First-principles data

crystal, case, theory, remark, result
amorphous HfAl2O5, "reaction Hf-O + HF → Hf-F + H-O of one molecule with one Hf-O bond, at one 2.01 Å bond picked for a low transition state, with the attacked Hf bonded to 6 O, and the leaving O to 2 Al and 1 Hf at angles of 107° and 136° to the bond", r²SCAN+rVV10, a learned potential made the glass; other bonds change too; the molecule falls apart with no barrier; the attacked bond doesn't fully break, ZPE correction to the reaction energy (from the gas-phase molecule and pristine glass) 0.12 eV
w-AlN, K interstitial, r²SCAN, "this charge state isn't settled; may be far off, from a poor partition", potassium Bader net charge at a total defect charge of +1 0.59 e; potassium Bader net charge at a total defect charge of -1 0.57 e